| Formula | Space group | System | Method | Result | lab value |
|---|---|---|---|---|---|
| SmBCO (samarium barium copper oxide) | - | ε_biax = -2% in the (001) plane | PBEsol | density of states within about 0.4 eV of the Fermi energy 0.615 states/eV per atom; spin polarisation in the vicinity of the Fermi level 56.69 %; largest atomic spin magnetic moment 4.879 μB; energy difference ΔE with respect to the unstrained lattice 10.48 meV per atom; average in-plane normal stress (+ tensile, − compressive) -6.698 GPa | - |
| Sb2SSeTe | R3m | -0.75% biaxial strain in the (0001) plane | rVV10 | energy difference ΔE with respect to the unstrained lattice 0.857 meV per atom; average in-plane normal stress (+ tensile, − compressive) -0.629 GPa | - |
| PtCu5Al2 | R-3m, rhombohedral | external pressure of 4 GPa | EAM (force field) | volume per atom 12.5 A^3/atom | - |
| CrMnTe2 | Pnnm, orthorhombic | (001) biaxial strain, ε_∥ = +1.5%, ε_⊥ = 0 | LDA | total magnetic moment per atom 0.00 Bohr magnetons per atom | - |
| CsLa2CAs | P4mm, tetragonal | - | PBE | ΔE_f -0.27 eV atom⁻¹ | - |
| BaPb2Zr3O9 | Amm2, orthorhombic | +2% uniaxial deformation along [100] | PBEsol | cell length a 12.69 Å; b 5.853 Å; c-axis length 5.941 Å; crystallographic density D_x 7.294 g/cc; mean NN distance 2.148 Å; minimum distance from Pb to its nearest neighbors 2.354 Å | - |
| ordered Sn0.6Si0.4 | Cm, monoclinic | - | B3LYP | computed lowest direct band-gap energy E_dir 0.967 eV | - |
| IrPS | Pmn21, orthorhombic | - | HSE06@PBE | computed band gap 1.98 eV | - |
| SnSi2 | I-4m2, tetragonal | ε_biax = -1.6% in the (110) plane | HSE06 | computed band gap 0.72 eV | - |
| wurtzite beryllium oxide | - | -3% uniaxial deformation along [0001] | PBEsol | energy difference ΔE with respect to the unstrained lattice 9.019 meV per atom; tension-positive uniaxial stress -13.57 GPa | - |
| matlockite-type BaFCl | - | (001) biaxial strain, ε_∥ = +2.4%, ε_⊥ = 0 | PBE | lowest zone-centre optic mode frequency (negative when imaginary) 72.32 cm⁻¹; mean electronic dielectric constant ε_∞ 2.855; directionally averaged long-wavelength refractive index 1.690; birefringence (n_e − n_o) -0.008 | unstrained BaFCl (tetragonal, P4/nmm): refractive index 1.64 (single value) |
| Hf5ZrN6 | P-6m2, hexagonal | ε_biax = -3.6% in the (11-20) plane | r2SCAN | density of states within about 0.4 eV of the Fermi energy 0.200 states/eV per atom | - |
| ordered Sn0.5Ge0.5 | I-4m2, tetragonal | uniaxially strained by +3.6% along [110], zero transverse strain | SCAN | computed band gap 0.00 eV | - |
| ordered W0.75Mo0.25S0.5Se1.5 | P3m1, trigonal | - | PBE+D3(BJ) | volume per atom 19.1 A^3/atom | - |
| MnHg2S3 | I-4m2, tetragonal | ε_biax = +0.5% in the (100) plane | PBEsol | volume per atom 23.4 A^3/atom | - |
| Hf2ZrMoN4 | P-6m2, hexagonal | P-6m2 site ordering, fraction of unlike pairs = 14% | LDA | density of states within about 0.4 eV of the Fermi energy 0.429 states/eV per atom | - |
| VNbO4 | Cmmm, orthorhombic | - | PBE | volume per atom 11.2 A^3/atom | - |
| LiAgTa2O6 | R3, rhombohedral | (0001) biaxial strain, ε_∥ = -1.5%, ε_⊥ = 0 | PBE | computed lowest direct band-gap energy E_dir 2.198 eV | - |
| SnHfO4 | Cmmm | - | HSE06@PBE | computed band gap 3.91 eV | - |
| MnVNP | Cc | +1.6% biaxial strain in the (001) plane, other dimensions held | LDA | energy difference ΔE with respect to the unstrained lattice 6.847 meV per atom; average in-plane normal stress (+ tensile, − compressive) 6.355 GPa | - |
| K2PdC2 | P-3m1, trigonal | +2.4% uniaxial deformation along [0001] | rSCAN | volume per atom 23.9 A^3/atom | - |
| FeCo3 | P4/mmm, tetragonal | - | WC | total magnetic moment per atom 1.85 Bohr magnetons per atom | - |
| palladium sulfide | Fm-3m, cubic | - | PBEsol | density of states within about 0.2 eV of the Fermi energy 0.580 states/eV per atom; average electron speed at the Fermi level 8.699 10⁵ m/s | - |
| ordered Zn0.5Hg0.5Te | R3m, rhombohedral | ε_biax = +2% in the (0001) plane | LDA+U | energy difference ΔE with respect to the unstrained lattice 6.481 meV per atom; average in-plane normal stress (+ tensile, − compressive) 1.688 GPa | - |